DFT results

HSE06 (partly with r2SCAN force constants) + T-matrix and Boltzmann transport gives lithium replacing silicon in 4H-silicon carbide (P6$_3$mc) (4H polytype, quasi-cubic (k) Si site, neutral, 3 unpaired electrons, averaged over directions) (remark: the same calculation in r2SCAN missed its lab check; leaves out scattering by the defect's spin or reorientation; the change in the bonds probably reaches beyond the atoms calculated; from a small supercell, whose images affect the defect strongly) a defect density threshold for 10% suppression of κ$_{ph}$ at T = 300 K of 3.9e+18 cm⁻³ and a defect density threshold for 50% suppression of κ$_{ph}$ at T = 300 K of 5.8e+19 cm⁻³.

RPBE//rev-vdW-DF2 predicts that the reaction Mo((CH3)3CN)2(N(CH3)2)2* → Mo((CH3)3CN)2(N(CH3)2)* + N(CH3)2* on Si-terminated tetragonal MoSi2(112) precovered with 15.7 Si per nm² (1.65 nm² cell) (remark: the surface itself rearranges; the layer rearranges into a lower form than its reference; the search may have missed a lower arrangement of the layer; the layer is metastable) has an E$_a$ from the adsorbed reactant of 0.41 eV and a transition-state energy referenced to the vapor-phase reactant of 0.04 eV.

rev-vdW-DF2 gives Ru(c-CCHCHCHCH)* → Ru* + c-CCHCHCHCH* on Ru(0001) (remark: this method missed its lab check) an E$_a$ from the adsorbed reactant of 0.80 eV.

r2SCAN-D4//ωB97X-D3(BJ) gives the gas-phase dissociative electron attachment e⁻ + Hdmae → NMe2 + CH2CH2OH⁻ (parent molecule: 2-dimethylaminoethanol) (remark: not checked against measurements) a thermochemical onset at 0 K of 2.54 eV.

RPBE on rescaled r2SCAN geometries gives an extra H atom in amorphous Ta50N32O18 (mean over cells, without zero-point energy) (remark: not checked against measurements; for H in metallic glasses such barriers are mostly above the measured ones; a learned potential made the glass) an E$_a$,perm (per atom, vs. H$_2$ gas) of 0.75 eV and an activation energy for diffusion Q$_d$ of 1.10 eV.

HSE06-D3//r2SCAN+rVV10 gives H$_2$S on hydroxylated wz-ZnO(10-10) (3.0 terminal OH, 3.0 bridging OH, 3.0 H$_2$O per nm²) (coverage 0.75 per nm², intact) (remark: not checked against measurements; at best metastable, as a reacted form is lower in r2SCAN+rVV10) an adsorption energy, negative when adsorption is favourable of -0.39 eV.

DFT-PBEsol gives the band of the antisymmetric Si-Cl stretch of Cl bonded to Si (one mode per cell) at the reacting site after the step SiH2Cl2(g) → SiHCl2* + H* (at the two atoms of one dimer (bare Ge and bare Ge)) on silicon (001) (clean, 2x1 reconstruction) (2.4 nm² cell) (remark: not checked against measurements; the product may have lower forms) an IR intensity per cell with the field normal to the surface of 0.3 km/mol.

HSE06 on r2SCAN geometries predicts that an O atom (bonded to 1 In, 1 Ga and 2 Zn; to 1 In, 1 Ga and 1 Zn without the defect; 3.62 Å from the defect) at an O vacancy (charge 0; the missing O was bonded to 1 In, 1 Ga and 1 Zn; nearest metals In at 1.8 Å, Zn at 1.9 Å, Ga at 2.3 Å, In at 2.9 Å and In at 3.5 Å) in non-crystalline InGaZnO$_4$ (remark: such values missed their lab check; a learned potential made the glass) has a C_Q (e²qQ/h) of ¹⁷O of -2.51 MHz.

PBEsol at r2SCAN's lattice predicts that zirconium replacing aluminum adjacent to carbon replacing oxygen in corundum (aluminum oxide) (charge -1, C1 symmetry, local vibrational mode: the highest of 2) (remark: its lab check passed, but had no case like this) has a vibrational frequency in the harmonic approximation of 1028 cm^-1.

DFT (r2SCAN) gives the Mg_Al-O_i pair in aluminum (Al) (Fm-3m) (108-site supercell, 1.96 Å apart, sharing 3 host neighbours, O beside 3 Al) (remark: not checked against measurements) a binding energy (positive for attraction) of 0.221 eV.

optB88-vdW on rev-vdW-DF2 geometries gives an ordered monolayer of the thiol C12H10S (R-SH → RS* + ½ H2, R = biphenyl-4-yl) on uncoated TiN(100) substrate (remark: this kind of calculation missed its lab check) a packing density with the lowest energy per molecule among 3.2, 3.74 and 4.48 of 3.20 molecules/nm².

r2SCAN+rVV10 gives the CF$_3$COOH/amorphous SiO$_2$ adsorption system, dried surface with strained, exposed silicon and 1.4 free OH per nm² (coverage 0.69 per nm², intact) (remark: this method missed its lab check; one small patch, and a learned potential made the glass; the surface is metastable, as it has a lower form; at best metastable, as a reacted form is lower in r2SCAN+rVV10) an adsorption energy, negative when adsorption is favourable of -1.04 eV.